Calculated properties

compound  symmetry  functional  remark  ΔE_mix vs. Cm In2GeSiO7 and Cm In2HfSiO7 [meV/atom]
GeHfIn4O14Si2  Cm  HSEsol  doubtful: it includes the strain energy of another functional's geometry  10.89